First-principles data

Compound & Space group & Case & Functional & Remark & Result \\
\hline
the reaction SiI3N(CH3)2* → SiI2N(CH3)2* + I* on Si-terminated ZrSi2(021) (axes c < a < b) & - & - & rev-vdW-DF2 & - & silicon-iodine distance in the activated complex (bond being broken) 2.69 Å; ν$_{imag}$ of the transition state (magnitude, slab frozen) 25 cm^-1; net adsorbate charge at the transition state from Bader analysis -0.25 e; zero-point vibrational energy correction to the forward reaction barrier -0.01 eV \\
clean m-HfO$_{2}$(001) & - & C atom (bonded to 2 H, C and Zn) of intact adsorbed ZnEt2, coverage 0.95 per nm² & PBEsol ΔSCF on r2SCAN+rVV10 geometries & not checked against measurements; the surface is metastable, as it has a lower form & core-level C 1s binding-energy shift relative to C bonded to 2 H, C and Zn in gaseous ZnEt2 -0.33 eV \\
hydrogenated amorphous silicon carbonitride (SiCN:H) with 21% H (modelled as Si46N32C26H28) & - & reaction Si-H + HBr → Si-Br + H2 of one molecule with one Si-H bond, at one 1.49 Å bond picked for a low transition state, with the attacked Si bonded to H at 1.49, N at 1.81, C at 1.94 and C at 2.13 Å, and the leaving H to 1 Si & r2SCAN on r2SCAN+rVV10 geometries & the same calculation in r2SCAN+rVV10 missed its lab check on reaction energies; the glass is a bond-switching model; this glass's gap and easiest reactions may be those of defects & net reaction energy (zero at infinitely separated molecule and glass, byproduct evolved as free gas, exothermic negative) -0.53 eV \\
C & Fd-3m & B on C's site next to interstitial H, net spin 1 μB at charge -1 and 0 μB at charge -2 & HSE06 & the pair isn't bound at some charges & configuration coordinate displacement ΔQ for the -1/-2 transition 0.32 amu^½ Å; maximum atomic displacement between charge states -1 and -2 0.07 Å \\
gallium zinc oxide (amorphous, 2 Ga per 1 Zn) & - & Ga atom (bonded to 5 O; to 4 O without the defect; 3.93 Å from the defect) at an O vacancy (charge 0; the missing O was bonded to 2 Ga and 2 Zn; nearest metals Zn at 2.1 Å, Ga at 2.2 Å, Ga at 2.2 Å, Zn at 2.3 Å and Ga at 3.5 Å) & r2SCAN & such values missed their lab check; a learned potential made the glass; the sign means little, as η is near 1 & ⁷¹Ga C_Q -14.0 MHz; quadrupolar asymmetry parameter η$_{Q}$ 0.92 \\
TiSi$_{2}$O$_{6}$ glass & - & one CO2 molecule, at one cell's lowest site, centred 2.62 Å from the nearest atom of the undisturbed glass, closest contact O to Ti 2.28 Å & rev-vdW-DF2 on r2SCAN+rVV10 geometries & not checked against measurements; a learned potential made the glass; bonds of the glass change; for the intact gas, which may also react with the glass; counted from a lower form of the glass & incorporation energy relative to the isolated gas species (negative if bound) -0.17 eV \\
hydrogen-passivated Si(100)-2×1 surface with one hydrogen atom on each dimer atom & - & etch step (*Si)2(*SiH)Si• + SF6(g) → (*Si)2(*SiH)SiF + SF5(g) (the dangling bond taking F from SF6), 1.18 nm² cell & r2SCAN+rVV10 & - & ΔZPE‡ (relative to the adsorbed state) -0.09 eV; ZPE correction to the transition-state energy relative to the separated reactants -0.09 eV; zero-point energy term in the adsorption energy of the pre-reaction complex 0.01 eV; ZPE correction to the reaction energy (separated reactants → separated products) -0.08 eV \\
hexagonal La2O3 & P-3m1 & Ge on La's site next to a vacancy of O, charge 0, spin 1/2, on the O site with 4 La at a mean 2.39 Å, about Cs symmetry, nucleus: La with 7 O at 2.40 to 2.74 Å, 5.59 Å from the atom with the most spin & HSE06 & this charge is never the stable one; the isotropic part lacks core polarization & ¹³⁹La isotropic hyperfine coupling constant 9.93 MHz; axial component T of the ¹³⁹La A-tensor (A∥ = a$_{iso}$ + 2T) 1.09 MHz \\
clean TiN(100) surface & - & ordered monolayer of the carboxylic acid C12H22O2 (R-COOH → RCOO* + ½ H2, R = undec-10-enyl), 3.2 molecules per nm², 2 per cell & r2SCAN+rVV10 on rev-vdW-DF2 geometries & not checked against measurements & ΔE$_{rxn}$ per molecule (vs uncoated surface + gas, negative if favourable) -3.24 eV; WF of the uncoated surface 2.79 eV \\
bixbyite In$_{2}$O$_{3}$ & - & Si-Al pair (Si$_{\mathrm{In}}$–Al$_{\mathrm{In}}$), charge +1, C1 symmetry, local vibrational mode: the highest of 8 found about its light atoms, mainly a stretch of O-Si & r2SCAN & its lab check passed, but had no case like this; the structure may be metastable in r2SCAN; the defect has a further local mode, which wasn't calculated & isotopic shift Δν in the harmonic approximation (³⁰Si relative to ²⁸Si at the Si atom of the defect) -12.0 cm^-1; Δω$_{harm}$ (¹⁶O → ¹⁸O at an O site 1.67 Å from the defect Si) -12.6 cm^-1 \\
Rh(CH$_{2}$CHCH$_{2}$) adsorbed on Si-terminated RhSi(011) (MnP type, axes b < a < c) carrying 6.3 preadsorbed Cl per nm² & - & 1.58 nm² cell & optB88-vdW//rev-vdW-DF2 & the same calculation in rev-vdW-DF2 missed its lab check on clean surfaces & ΔE$_{f}$ (vs. Rh(s), CH$_{4}$(g), H$_{2}$(g)) 2.11 eV; shift in adsorption energy vs. the clean surface (positive if weaker) 0.05 eV \\
single Ni atom adsorbed at the B step edge (triangular microfacet) of Ag(111) & - & - & r2SCAN+rVV10 & - & shortest distance to an Ag atom at the bottom of the step 2.51 Å; Bader net atomic charge at the bottom of the step 0.12 e; absolute value of the Hirshfeld magnetic moment at the step's foot 1.05 μ_B \\
clean NiAl(110) surface & - & ordered monolayer of the sulfonic acid C12H26O3S (R-SO3H → RSO3* + ½ H2, R = dodecyl), 3.46 molecules per nm², 2 per cell & optB88-vdW on rev-vdW-DF2 geometries & not checked against measurements; noisy by about 0.05 eV & WF of the uncoated surface 4.90 eV \\
non-crystalline In–Ga–Zn oxide with [In]:[Ga]:[Zn] = 1:3:2 & - & Zn atom (bonded to 5 O; 3.53 Å from the defect) at an O vacancy (charge 0; the missing O was bonded to 2 Ga and 1 Zn; nearest metals Ga at 1.5 Å, Ga at 1.6 Å, Zn at 1.9 Å, Ga at 3.5 Å and Zn at 3.5 Å) & r2SCAN & not checked against measurements; a learned potential made the glass; with the core hole its sign may differ & initial-state contribution to the Zn 1s binding energy shift from the average over Zn atoms in the defect-free film -0.04 eV; initial-state Zn 1s core-level shift (CLS) from the same atom's binding energy in the pristine structure -0.11 eV \\
2H-MoS$_{2}$ & P6$_{3}$/mmc, no. 194 & O-Cl pair (O$_{\mathrm{S}}$–Cl$_{\mathrm{S}}$), 2H polytype, at the measured lattice, charge 0, Cs symmetry, local vibrational mode: the 2nd highest of 3 & r2SCAN & - & isotopic shift in harmonic frequency when the defect's ¹⁶O is replaced by ¹⁸O -23.5 cm^-1 \\
o-HfO$_{2}$ (Pca2₁, polar) with 1.56% of O sites vacant and uncompensated & - & (001) film at 0% biaxial strain, Hf32O63 cell, uniform polarization reversal with the polar and spacer layers swapping roles & r2SCAN+rVV10 & - & anion switching displacement relative to the cations (mean) 0.576 Å; effective charge of an anion over its travel -1.98 e \\
alpha-Al2O3 & R-3c & C on Al's site next to Mg on Al's site, charge +3, spin 3/2, about C1 symmetry, nucleus: O with 3 Al at 1.87 to 2.01 Å, 2.75 Å from the atom with the most spin & PBEsol on HSE06 geometries & the ground state is unsure & Fermi contact hyperfine coupling a$_{iso}$ of ¹⁷O -9.64 MHz; electron–nuclear dipolar coupling constant T for ¹⁷O (A∥ = A$_{iso}$ + 2T) -27.1 MHz; electric quadrupole interaction constant eQV_zz/h of O-17 -6.98 MHz; site spin magnetisation (Voronoi-cell integration) 0.560 electrons \\
Ga dangling bond (backed by three N) with the Ga replaced by Si, near the interface of Si$_{3}$N$_{4}$ on the polar faces of Al$_{0.25}$Ga$_{0.75}$N & - & 0.6 Å into the Al0.25Ga0.75N from interface 1, the metal face, (0001), of Al0.25Ga0.75N against Si3N4 & HSE06 & one site in one model; the defect moves or rebonds away from this site & net magnetic moment (spin only) in charge state +2 0.00 μ_B; shortest bond length of the Si atom, to N, charge state +2 1.746 Å; IAO partial charge on Si (charge state +2) 1.45 e \\
orthorhombic Mo1 N1 & Pnma, no. 62 & Au in solid solution, rich limits set by the pure elements or spontaneous vacancies, ignoring other compounds & RPBE on r2SCAN geometries & not checked against measurements; the perfect host can distort, which makes this less sure; this route is in doubt & activation energy for interstitial diffusion at equilibrium under Mo-rich conditions, referenced to the most stable site 7.16 eV; activation energy for interstitial diffusion at equilibrium under N-rich conditions, referenced to the most stable site 7.59 eV \\
Ge–N bond scission by HCl(aq) in the GeF$_{3}$-NHGe(OH)$_{3}$ cluster model of an oxidized Ge nitride surface & - & 3 further explicit waters, etchant at 1 mol/L, its parts already together, associative path & r2SCAN-D4/SMD//B3LYP-D4 & this method missed its lab check; the change with temperature is unreliable; rough, as its top isn't a saddle & common logarithm of the transition-state theory (TST) rate per bond per second with 1 molar pre-associated etchant at 80 °C 5.8 \\
Mo in bcc W at the Σ = 3 symmetric tilt boundary, GB plane (111), rotation axis [1-10] & - & one solute atom per 0.70 nm² & RPBE & only its sign in r2SCAN was checked against measurements & Rice-Wang ΔW$_{sep}$ per solute, most favorable free-surface site on either side of the fracture (< 0 embrittling) -0.29 eV \\
bare Rh(111) & - & band of the skeletal bend at CH bonded to two C and Rh (mixed with the antisymmetric Rh-C stretch of CH bonded to two C and Rh; Rh-C stretch of CH bonded to two C and Rh; the 3rd highest in wavenumber of 3 such; one mode per cell) at the reacting site before the step C5H5* + H* → CpH (earlier: CpH dissociates at a bond to H), 1.0 nm² cell & rev-vdW-DF2 & such values missed their lab check in r2SCAN+rVV10 & harmonic normal-mode frequency 387 cm^-1 \\
hexagonal N1 Ta1 & P-62m, no. 189 & vacancy-mediated migration of Na, on Ta's site, paired with a vacancy of Ta & optB86b-vdW on r2SCAN geometries & not checked against measurements; activation energies built on it missed their lab check & barrier to migration parallel to the (001) plane 3.98 eV; upper bound on the barrier to 3D long-range migration, E$_{m}$ 4.39 eV; energy of the highest solute–vacancy exchange transition state above the lowest-energy solute–vacancy pair 1.34 eV \\
a Ge dangling bond (backed by two Si and one Ge) near the interface of SiO2 on relaxed Si0.25Ge0.75(001) & - & 0.9 Å into the Si0.25Ge0.75 from interface 1, total charge 0, reaction: Ge• + HF → Ge-F + H & HISS & one path at one site in one model; the released atom ends up bonded, not free; an end point may not be fully relaxed; not checked against measurements & energy of the initial state with respect to the neutral dangling bond plus free HF -0.12 eV; ΔE$_{TS}$ vs. DB⁰ + HF(g) 1.40 eV \\